{"compound": "amorphous SiO2 with 4.1 OH per nm²", "system": "full inhibitor layer of isopropanol (bound by iPrOH → C3H7O* + H*, opening a bond of the surface), 1.45 nm² cell, 1.4 molecules per nm²", "method": "optB88-vdW//r2SCAN+rVV10", "remark": "r2SCAN+rVV10 missed its lab check on layers' densities and losses; one more molecule would fit; one patch of a glass that a learned potential made; sensitive to the site; the layer with a gap isn't in its best packing; the slab has a lower form; this layer may not form", "reaction energy of putting back the most weakly held molecule [eV]": -2.15}
{"compound": "wurtzite-structure (B4) CoO(0001) with 5.7 bridging OH per nm², standing in for the native oxide of cobalt", "system": "full inhibitor layer of pyridine (bound by pyridine → pyridine*), 1.40 nm² cell, 2.8 molecules per nm²", "method": "r2SCAN+rVV10", "remark": "this method missed its lab check on layers' densities and losses; the layer with a gap isn't in its best packing; this layer may not form", "reaction energy of putting back the most weakly held molecule [eV]": -1.78}
{"compound": "clean W(110)", "system": "full inhibitor layer of hexamethyldisilazane (bound by SiMe3(NHSiMe3) → Si2C6H18N* + ½ H2), 1.48 nm² cell, 2.0 molecules per nm²", "method": "r2SCAN+rVV10", "remark": "this method missed its lab check on layers' densities and losses; a molecule has in effect broken; other bonds change too", "reaction energy of putting back the most weakly held molecule [eV]": -1.25}